DFT results

At the RPBE level, regular bond between two germanium atoms near the Ge(001)/GeO₂ interface (1.1 Å into the Ge from interface 1, total charge 0, reaction: Ge-Ge + HCl → Ge-Cl + H-Ge) (remark: one path at one site in one model; may include a change elsewhere in the stack; an end point may not be fully relaxed; the path dips below its end; not checked against measurements) shows a final-state energy relative to the isolated neutral site and gas-phase HCl of 2.50 eV.